formula; case; method; remark; quadrupole coupling eQVzz/h of ⁴⁵Sc [MHz]
4H-silicon carbide; pair made of Si-site P and Si-site Sc, 4H polytype, charge +1, spin 1/2, on the quasi-cubic site of Si and the quasi-cubic site of Si, about C1 symmetry, nucleus: Sc with 5 C at 2.09 to 2.93 Å, part of the defect, 2.15 Å from the atom with the most spin; r2SCAN on HSE06 geometries; not checked against measurements; -10.4